Calculated properties

ωB97M-V/SMD//B3LYP-D4 predicts that the intermediate in the aqueous cleavage of the Si-O bond of Si(CH3)(OH)2-OH (a cluster model of a low-k organosilicate) by F⁻ (3 further explicit waters, etchant at 1 mol/L, associative path; at this point: adduct) has a WBI(Si–O_leaving) of 0.51, a central Si atomic charge (IAO) of 1.82 e, an intrinsic atomic orbital (IAO) charge of the departing oxygen of -0.86 e and a bond order (Wiberg) of the new Si–F linkage of 0.44.
r2SCAN+rVV10 predicts that an O atom (in HOZn; bonded to H and Zn, and to Zn of the surface) of the adsorbed product of the step O-ZnEt* + H2O → O-Zn(OH)* + C2H6 (earlier: ZnEt2 binds at O-H and loses Et as C2H6) on amorphous InGaZnO4 surface with OH at an areal density of 6.9 nm⁻² (adsorption density 0.86 nm⁻²) (remark: one small patch, and a learned potential made the glass; the surface is metastable, as it has a lower form; the product may have lower forms) has a r(O-H) of 0.96 Å, a r(O-Zn) of 1.91 Å, a bond length between adsorbate O and surface Zn of 2.02 Å and a height z (z = 0 at the top heavy atom of the adsorbate-free surface) of 0.5 Å.
r2SCAN+rVV10 predicts that the reaction Si-N + HF → Si-F + H-N of one molecule with one Si-N bond in silicon-rich hydrogenated amorphous silicon nitride (SiN:H) with 13% H (modelled as Si52N56H16) (at one 1.75 Å bond picked for a low transition state, with the attacked Si bonded to 3 N and 1 Si, and the leaving N to 3 Si at angles of 113° and 116° to the bond) (remark: this method missed its lab check on reaction energies; the glass is a bond-switching model; the attacked bond doesn't fully break) has a reaction energy ΔE referenced to the isolated molecule and the bare glass, negative if favorable of -0.91 eV.
scalar-relativistic r2SCAN gives a pair of neutral S and Sb atoms in vacuum (lowest-energy spin-unrestricted solution found) a net number of unpaired electrons at 0.25 Å of 1, a net number of unpaired electrons at 0.3 Å of 1, a net number of unpaired electrons at 0.35 Å of 1, a net number of unpaired electrons at 0.4 Å of 1, a net number of unpaired electrons at 0.45 Å of 3 and a net number of unpaired electrons at 0.5 Å of 3.